Simulation summary

H/Si(100)-(2×1) (1 H per dimer atom) vs a-SiO$_2$ (OH density 4.1 nm⁻²), initial uptake of SiH3Cl with no inhibitor, precursor at 10 Pa by transition-state theory on rev-vdW-DF2//r2SCAN+rVV10 (no better than guessing on published processes) (remark: this method missed its lab check on sticking probabilities; first steps on ideal surfaces, not a film's selectivity; one patch of a glass that a learned potential made; the slab has a lower form; this approach missed its lab check on selectivity) → common logarithm of the H-terminated Si to SiO$_2$ uptake-rate ratio at T = 400 °C -5.4, common logarithm of the H-terminated Si to SiO$_2$ uptake-rate ratio at T = 500 °C -4.5, common logarithm of the H-terminated Si to SiO$_2$ uptake-rate ratio at T = 600 °C -3.8